Simulation summary

(112̄0) trigonal CsKZn₂As₂ surface (P3̄m1), film thickness 6.3 Å / DFT (PBEsol) / ionization potential 3.72 eV
(112̄0) trigonal Cs₂SiH₆ surface (P3̄m1), film thickness 11.5 Å / DFT (r2SCAN) / ionization potential 3.83 eV
(1 0 0) gamma-TeO₂ surface (P2₁2₁2₁), film thickness 8.6 Å / hybrid DFT (HSE06) / ionization potential 7.41 eV
(1 0 0) tetragonal In₂AlPSb₂ surface (I4̄m2), film thickness 8.8 Å / DFT (LDA) / ionization potential 4.88 eV
(112̄0) trigonal Sr₂CN₂F₂ surface (P3̄m1), film thickness 6.0 Å / DFT (LDA) / ionization potential 4.13 eV
(0 1 0) brookite TiO₂ surface, film thickness 13.8 Å / DFT (LDA) / ionization potential 8.05 eV [measured: TiO2 (phase not stated): ionisation energy 7.3 eV]
(112̄0) rhombohedral KClF₂ surface (R3̄m), film thickness 6.5 Å / DFT (r2SCAN) / ionization potential 6.52 eV
CsAuClF2 (C2/m), (100) surface, 9.4 Å film / hybrid DFT (HSE06) / ionization potential 6.65 eV
(1 1 0) cubic K₂NaRhF₆ surface (Fm3̄m), film thickness 11.8 Å / DFT (r2SCAN) / ionization potential 5.45 eV
(101̄0) rhombohedral CaLa₂ZrO₆ surface (R3̄), film thickness 6.9 Å / HISS+SOC / ionization potential 6.50 eV
(0 1 0) orthorhombic BaAu₂GeTe₄ surface (I222), film thickness 7.9 Å / DFT (r2SCAN) / ionization potential 5.63 eV
(112̄0) rhombohedral InGa₃AsSb₃ surface (R3m), film thickness 10.8 Å / r²SCAN+D3(BJ)-ATM / ionization potential 4.81 eV
Cd2ZnSeTe2 (Cmc21), (100) surface, 6.6 Å film / DFT (PBEsol) / ionization potential 5.54 eV
(1 0 0) monoclinic In₃Al₂P₅ surface (C2), film thickness 9.0 Å / MS0 / ionization potential 4.82 eV
Cd₃Zn₂S₅, (100)-oriented film, t_film ≈ 8 Å, surface ∥ parent {110}_cubic, outermost S → Te / DFT (PBEsol) / ionization potential 4.87 eV
Cu2ZnCl4 (I-42m), (101) surface, 14.2 Å film / DFT (PBEsol) / ionization potential 5.67 eV